Calculated properties

Within HSE06, the neutral Ga_Pt defect in hexagonal ScPtGa (space group P-6m2, hexagonal) (supercell size: 36 atoms) is found to have a density of states within about 0.4 eV of the Fermi level of 0.378 states/eV per atom.

Within r²SCAN, Ba2TmNbO6 (space group Fm-3m) (remark: doubtful: the cells may be in different spin or electronic states, so their differences needn't come from the stated change) is found to have a density of states within about 0.4 eV of the Fermi level of 0.486 states/eV per atom.

Within BEEF-vdW, Cl substituting for Se in TaMo3S7Se (space group P3m1) (1 in 4) is found to have a density of states within about 0.4 eV of the Fermi level of 0.306 states/eV per atom.

The Cd_Al defect (next to 8 Al, 2 Nb, 1 Ta and 1 W) in orthorhombic TaNbWAl9 (space group Fmm2, orthorhombic) (1/27 substitution) was studied in r²SCAN, where its density of states within about 0.4 eV of the Fermi level equals 0.245 states/eV per atom.